Calculated properties

[r2SCAN meta-GGA] alpha-WO3 (No. 130), -0.75% uniaxial strain along [001] (remark: doubtful): R(589 nm) = 25.83 %, k at 589 nm = 0.146
[DFT (PBEsol)] trigonal MoSnS2Te2 (No. 164): R(589 nm) = 60.73 %, refractive index n (λ = 589 nm) = 2.707, k at 589 nm = 3.719, refractive index n (λ = 193 nm) = 0.994, k at 193 nm = 1.889
[HSE06+BSE] rhombohedral PbSnO3 (No. 167): R(589 nm) = 18.71 %, refractive index n (λ = 589 nm) = 2.524
[DFT-LDA] tetragonal Cd3PbS3Se (No. 123): R(589 nm) = 43.99 %, refractive index n (λ = 589 nm) = 4.471, k at 589 nm = 1.414, refractive index n (λ = 193 nm) = 1.243, k at 193 nm = 1.867
[OFR2] rhombohedral VWTa2C4 (No. 166): R(589 nm) = 51.66 %, refractive index n (λ = 589 nm) = 2.506, k at 589 nm = 2.906, refractive index n (λ = 193 nm) = 2.127, k at 193 nm = 2.372
[HSE06+BSE] rhombohedral double perovskite Ba2BiTaO6: R(589 nm) = 17.73 %, refractive index n (λ = 589 nm) = 2.455
[revTPSS] ζ′-Au5Sn: R(589 nm) = 70.08 %, refractive index n (λ = 589 nm) = 1.722, k at 589 nm = 3.952, refractive index n (λ = 193 nm) = 1.570, k at 193 nm = 1.686
[SCAN] orthorhombic Mg3YTe4 (No. 65): R(589 nm) = 19.34 %, refractive index n (λ = 589 nm) = 2.549, k at 589 nm = 0.214, refractive index n (λ = 193 nm) = 1.380, k at 193 nm = 2.371
[r2SCAN meta-GGA] tetragonal Al2Zr2TeSe (No. 99), +2% biaxial strain in the (110) plane, other dimensions held: R(589 nm) = 57.81 %, refractive index n (λ = 589 nm) = 2.576, k at 589 nm = 3.411, refractive index n (λ = 193 nm) = 1.393, k at 193 nm = 2.397
[HSE06+BSE] rhombohedral Mg2InSbO6 (No. 146), +2% uniaxial strain along [0001], other dimensions held: R(589 nm) = 11.40 %, refractive index n (λ = 589 nm) = 2.020
[DFT (PBEsol)] tetragonal BaSb4O6 (No. 123) (remark: doubtful): R(589 nm) = 34.40 %, refractive index n (λ = 589 nm) = 3.063, k at 589 nm = 1.473
[r2SCAN meta-GGA] trigonal Pt2Ni (No. 164): R(589 nm) = 67.72 %, refractive index n (λ = 589 nm) = 2.465, refractive index n (λ = 193 nm) = 1.422, k at 193 nm = 1.419
[HSE06 hybrid DFT] Fr2NiH4 (I4/mmm): R(589 nm) = 7.689 %, refractive index n (λ = 589 nm) = 1.767, k at 589 nm = 0.000, refractive index n (λ = 193 nm) = 1.627, k at 193 nm = 0.379
[DFT-LDA] hexagonal SrPd3Cu2 (No. 191): R(589 nm) = 60.47 %, refractive index n (λ = 589 nm) = 2.699, k at 589 nm = 3.692, refractive index n (λ = 193 nm) = 1.065, k at 193 nm = 1.312
[HSE06 hybrid DFT] orthorhombic BaSr3O8 (No. 25), +2.25% shear strain between [001] and [100]: R(589 nm) = 6.033 %, refractive index n (λ = 589 nm) = 1.651, k at 589 nm = 0.000, refractive index n (λ = 193 nm) = 1.806, k at 193 nm = 0.165
[r2SCAN meta-GGA] AgCuTeO4 (I-4): R(589 nm) = 10.04 %, refractive index n (λ = 589 nm) = 1.737, refractive index n (λ = 193 nm) = 1.592, k at 193 nm = 0.837
[r2SCAN+rVV10] monoclinic GePoTe (No. 11): R(589 nm) = 63.99 %, refractive index n (λ = 589 nm) = 2.217, k at 589 nm = 3.778, refractive index n (λ = 193 nm) = 1.145, k at 193 nm = 1.756
[DFT (PBEsol)] tetragonal Ru4Pd4Ni (No. 139), +2% uniaxial strain along [001]: R(589 nm) = 77.35 %, refractive index n (λ = 589 nm) = 2.617, k at 589 nm = 5.757, refractive index n (λ = 193 nm) = 0.775, k at 193 nm = 2.086
[DFT (PBEsol)] AlB2-type TaB2: R(589 nm) = 68.87 %, refractive index n (λ = 589 nm) = 2.131, k at 589 nm = 4.192, refractive index n (λ = 193 nm) = 2.219, k at 193 nm = 2.030
[r2SCAN meta-GGA] Nb (Im-3m), -1.6% biaxial strain in the (110) plane: R(589 nm) = 54.98 %, k at 589 nm = 3.256, refractive index n (λ = 193 nm) = 0.857, k at 193 nm = 3.031; vs experimental value: unstrained Nb (Im-3m): refractive index = 2.83 (at 632.8 nm)
[LAK] tetragonal Cs5AuO2Te (No. 123): R(589 nm) = 15.72 %, refractive index n (λ = 589 nm) = 2.311, k at 589 nm = 0.074, refractive index n (λ = 193 nm) = 1.466, k at 193 nm = 0.903
[r2SCAN+rVV10] trigonal InSc2AlO5 (No. 156): R(589 nm) = 10.29 %, refractive index n (λ = 589 nm) = 1.185, k at 589 nm = 0.714, refractive index n (λ = 193 nm) = 2.516, k at 193 nm = 1.254
[r2SCAN meta-GGA] PdPt2AgO6 (Cmmm), +2.4% biaxial strain in the (001) plane: R(589 nm) = 38.54 %, refractive index n (λ = 589 nm) = 3.602, k at 589 nm = 1.505, refractive index n (λ = 193 nm) = 1.640, k at 193 nm = 1.479
[HLE17] cubic LaAlO3 (Pm-3m): R(589 nm) = 16.31 %, refractive index n (λ = 589 nm) = 2.355, k at 589 nm = 0.000, refractive index n (λ = 193 nm) = 2.243, k at 193 nm = 0.191; vs experimental value: LaAlO3 (R-3c): refractive index = 2 (single crystal, at 611 nm)